Simulation summary

compound, space group, system, functional, MLFF-predicted migration energy Em of H_i along the easiest route [eV]
MgZrO3, "R-3, no. 148", "ion: H, by: interstitial, directions: 1", a learned potential (on structures that it relaxed and DFT didn't), 0.628
HfNb3C4, Pm-3m, "ion: H, by: interstitial, directions: 1", a learned potential (on structures that it relaxed and DFT didn't), 0.46
Sc5Zr3N8, "R-3m, no. 166", "ion: H, by: interstitial, directions: 1", a learned potential (on structures that it relaxed and DFT didn't), 0.68
Mg3FeO4, C2/m, "ion: H, by: interstitial, directions: 1", a learned potential (on structures that it relaxed and DFT didn't), 0.466
ferroelectric LiTaO3, -, "ion: H, by: interstitial, directions: 1", a learned potential (on structures that it relaxed and DFT didn't), 0.526
Hf7SiO16, "P1, no. 1", "ion: H, by: interstitial, directions: 1", a learned potential (on structures that it relaxed and DFT didn't), 1.12